First-principles data

When MgPtGe in F-43m, cubic is calculated with DFT-r2SCAN, the unscreened Drude plasma energy is 7.29 eV, the ħω of the lowest plasmon is 16.13 eV, the localised surface plasmon Q factor (−ε1/ε2) for 633 nm light is 2.6, the solar-weighted absorptance of an optically thick sample is 25 %, the daylight transmittance of a 10 nm film is 58 % and the mean imaginary dielectric constant ε₂ due to interband transitions at wavelengths of 800 to 2500 nm is 22.